| Formula | Symmetry | System | Theory | Minimum Ge/S site-exchange energy [eV] |
|---|---|---|---|---|
| Ga2GeS | #122 | elements: Ge and S | DFT-HSE06 | 0.96 |